Computed values

At the RPBE level, diffusion of the pair of substitutional P and a vacancy on Ti sites along the (113) twin boundary in C54 TiSi2 (lattice parameters labelled so that a < b < c) (remark: not checked against measurements; the defect's lowest form includes an antisite, and might come apart) shows a segregation energy relative to the same defect in bulk TiSi₂ (negative = favourable) of -4.09 eV.